Simulation summary

[PBEsol ΔSCF on r2SCAN+rVV10 geometries] clean α-Al2O3(0001), surface Al atom (bonded to 3 O, and to C of the adsorbate; 0.4 Å above the adsorbate-free surface's top heavy atom) beside intact adsorbed pyrrole, adsorption density 0.73 nm⁻² (remark: its calibration, in a metal, may not carry over): core-level Al 2p3/2 binding energy (from the vacuum level of the adsorbate-free surface, calibrated to one measured line) = 78.23 eV
[RPBE ΔSCF on r2SCAN+rVV10 geometries] bare RuAl(110), surface Al atom (bonded to 6 Ru and 3 Al, and to Ti of the adsorbate; 0.1 Å below the adsorbate-free surface's top heavy atom; one of 2 alike) beside reacted TiCl4 (split into Cl3Ti (on Al and Ru) and Cl (on Al and Ru)), coverage 1.00 per nm² (remark: its lab check passed, but had no case like this; its calibration, in a metal, may not carry over; other products may be lower): core-level Al 2p3/2 binding energy (from the Fermi level, calibrated to one measured line) = 71.96 eV
[PBEsol ΔSCF on r2SCAN+rVV10 geometries] clean NiAl(110), surface Al atom (bonded to 6 Ni and 4 Al, and to Cl of the adsorbate; level with the adsorbate-free surface's top heavy atom; one of 3 alike) beside reacted PCl3 (split into P (on Al and Ni) and 3 × Cl (on Al and Ni)), adsorption density 1.08 nm⁻² (remark: its lab check passed, but had no case like this; its calibration, in a metal, may not carry over; other products may be lower): core-level Al 2p3/2 binding energy (from the Fermi level, calibrated to one measured line) = 72.83 eV
[r2SCAN ΔSCF on r2SCAN+rVV10 geometries] α-quartz SiO2(0001) with 9.7 geminal silanols per nm², Al atom (bonded to 3 C, and to O of the surface) of intact adsorbed AlEt3, coverage 0.70 per nm² (remark: its lab check passed, but had no case like this; its calibration, in a metal, may not carry over): core-level Al 2p3/2 binding energy (from the vacuum level of the adsorbate-free surface, calibrated to one measured line) = 77.67 eV